{"formula": "silicon-I", "case": "substitutional boron atom adjacent to a substitutional zinc atom, charge 0, spin 1/2, about Cs symmetry, nucleus: Si with 4 Si at 2.35 to 2.37 Å, 2.35 Å from the atom with the most spin, mean of 2 alike", "xc": "PBEsol on HSE06 geometries", "remark": "the ground state is unsure; probably depends on the cell's size; the isotropic part lacks core polarization", "²⁹Si isotropic hyperfine coupling constant [MHz]": -4.98, "²⁹Si anisotropic hyperfine parameter b (with A∥ = a + 2b) [MHz]": -3.77}